Simulation summary

HSE gives CoMn3 (#129) (remark: doubtful: the cell isn't fully relaxed) a ΔE_f of 0.09 eV per atom.
WC predicts that Fe6GaCd (P4/mmm) (remark: doubtful: it includes the strain energy of another functional's geometry) has a ΔE_f of 0.10 eV per atom.
SevenNet-l3i5 (machine-learned potential) predicts that WPt3Se8 (#12) (remark: doubtful: it includes the strain energy of another functional's geometry) has a ΔE_f of -0.32 eV per atom.
r2SCAN+D4 gives uzonite (As4S5) (remark: doubtful: it includes the strain energy of another functional's geometry) a ΔE_f of -0.21 eV per atom.
WC predicts that HfLi4Zn (#216) (remark: doubtful: it includes the strain energy of another functional's geometry) has a ΔE_f of 0.26 eV per atom.
rSCAN predicts that YNiAg (#51) (remark: doubtful: it includes the strain energy of another functional's geometry) has a ΔE_f of -0.30 eV per atom.
rVV10 predicts that C7H6N4O (P-1) (remark: doubtful: the cell isn't fully relaxed) has a ΔE_f of 0.04 eV per atom.
When FeB (Pnma) is measured, the formation enthalpy is -70 kJ/mol (approximate value). SevenNet-0 (machine-learned potential) predicts that beta-FeB (#62) has a ΔE_f of -0.45 eV per atom.
optPBE-vdW gives MgTaIr2 (#123) a ΔE_f of -0.57 eV per atom.
r²SCAN predicts that HfZrCoSi2 (#119) has a ΔE_f of -0.48 eV per atom.
r²SCAN gives VMo2Si3C6 (P3m1) a ΔE_f of 0.09 eV per atom.
DFT-LDA predicts that Mn3Al2Ge (#65) (remark: doubtful: it includes the strain energy of another functional's geometry) has a ΔE_f of -0.17 eV per atom.
MACE-MPA-0 (machine-learned potential) predicts that Cu3GeS4 (#31) has a ΔE_f of -0.34 eV per atom.
rVV10 predicts that IrSi4O10 (P4/ncc) has a ΔE_f of -2.32 eV per atom.
MACE-MPA-0 (machine-learned potential) gives Mo7Ru (Im-3m) a ΔE_f of 0.08 eV per atom.
r²SCAN predicts that MgCd3Se2Te2 (#65) has a ΔE_f of -0.64 eV per atom.
r²SCAN predicts that RbHg4Bi3 (#123) has a ΔE_f of -0.08 eV per atom.
PET-OMat-S (machine-learned potential) predicts that CuGe2 (#12) has a ΔE_f of 0.15 eV per atom.
rVV10 predicts that Ta3Zr2CN4 (P3m1) has a ΔE_f of -1.01 eV per atom.
GGA-PBEsol gives TaSn2S2Se4 (#8) (remark: doubtful: it includes the strain energy of another functional's geometry) a ΔE_f of -0.52 eV per atom.
GGA-PBEsol gives Mn2P (#140) a ΔE_f of -0.38 eV per atom.
WC gives CaAuMg3 (#107) (remark: doubtful: it includes the strain energy of another functional's geometry) a ΔE_f of -0.34 eV per atom.
DFT-LDA predicts that Pd3Cu2In2 (C2/m) (remark: doubtful: it includes the strain energy of another functional's geometry) has a ΔE_f of -0.33 eV per atom.
GGA-PBEsol gives Rh2Ni7 (#69) a ΔE_f of 0.04 eV per atom.